| crystal | symmetry | system | functional | remark | result |
|---|---|---|---|---|---|
| hexagonal potassium tungsten telluride KW$_3$Te$_3$ | P6$_3$/m | - | r²SCAN+rVV10 | - | calculated bandgap energy 0.00 eV |
| cubic rhodium silicide Rh$_2$Si | Fm$\bar{3}$m | - | r2SCAN | - | atomic volume 14.4 Å³/atom |
| tetragonal yttrium zirconium nitride YZr$_4$N$_4$ | I4/m | - | r²SCAN+rVV10 | - | density ρ 6.76 g/cm^3; decomposition energy (negative if stable) 37 meV atom⁻¹; crystal binding energy relative to isolated atoms 7.08 eV atom⁻¹; density of states at the Fermi energy 0.33 per eV per atom |
| Cs2NaVO4 | P21/m | temperature: 300 | Boltzmann equation in PET-MAD, on a structure that the potential relaxed and DFT didn't | - | fractional contribution of the wave-like channel to κ$_{ph}$ at room temperature from the BTE using a machine-learning potential (MLP) 21.81 %; four-phonon scattering fraction for heat-carrying phonons at room temperature (BTE, MLIP) 15.2 %; κ-weighted median phonon MFP (MLIP, BTE, 300 K) 7.7 nm; 300 K lattice thermal conductivity (LTC) along a from the Peierls–Boltzmann equation using a machine-learned potential 0.74 W/m-K; lattice thermal conductivity along the b axis at room temperature from the Boltzmann transport equation with a machine-learning potential 0.88 W/m-K; c-axis lattice thermal conductivity at room temperature from the Boltzmann transport equation with a machine-learned potential 0.83 W/m-K |
| trigonal magnesium zinc selenide Mg$_{13}$ZnSe$_{14}$(11$\bar{2}$0) surface | P3m1 | - | r²SCAN+rVV10 | - | surface energy per unit area 0.89 J/m^2 |
| monoclinic Tl$_3$InSb$_2$Te$_2$Se$_4$ | C2/m | - | HSE06 | - | calculated bandgap energy 0.91 eV |
| LiNi$_2$O$_4$ spinel | - | - | r2SCAN | the magnetic order is undecided | total magnetic moment per atom 0.00 Bohr magnetons per atom |
| rhombohedral yttrium cobalt tin antimonide YCo$_4$Sn$_3$Sb$_9$ | R3 | temperature: 300, bands: hse06, carriers: electrons, doping: 19 | AMSET without the carriers' screening of phonons (r²SCAN's bands fitted to HSE06's, with spin-orbit coupling) | - | μ$_n$ at room temperature from AMSET 149 cm²/Vs; AMSET-calculated n-type mobility at room temperature along the axis with the second-highest mobility 136 cm²/Vs; relative contribution of polar optical phonons to electron scattering in the pure crystal at room temperature 93 %; polar optical phonon scattering rate of electrons in the pure crystal at room temperature 30.1 per ps; μ$_e$ (n = 10¹⁹ cm⁻³, 300 K, AMSET) 134 cm²/Vs; electrical conductivity at an electron concentration of 10¹⁹ cm⁻³ and 300 K (AMSET) 215 S/cm |